Calculated properties

Task: estimate the r2SCAN+rVV10//rev-vdW-DF2 result for the reaction Al(CH3)3* → Al(CH3)2* + CH3* on Al/Co-terminated CoAl(110) precovered with 6.6 CO per nm² (0.91 nm² cell) (remark: the same calculation in rev-vdW-DF2 missed its lab check on clean surfaces' barriers; an adsorbed state may be short-lived; the layer rearranges into a higher form than its reference, and a lower one may exist; no saddle, as the path falls straight to the products; the slab's lower magnetic state isn't used; DFT didn't follow the whole path; the top lies below the separated reactants or products).
Answer: activation energy along the proposed path, from the adsorbed reactant -0.17 eV

Task: estimate the rev-vdW-DF2 result for CH2CH* dissociation to C2H2* + H* on the Ti5Si3(0001) surface exposing both Si and Ti (remark: this method missed its lab check; the program warned about an electronic state; no saddle, as the path falls straight to the products; the top lies below the separated reactants or products).
Answer: activation energy along the proposed path, from the adsorbed reactant -0.01 eV